First-principles data

## HNMe2 adsorbed on θ-TaN(0001), with a full layer of NH in the places of the next N, 1.12 intact molecules per nm²
r2SCAN+rVV10 results
remark: an idealized termination
smallest interatomic distance between non-bonded adsorbate H and surface Ta atoms: 3.06 Å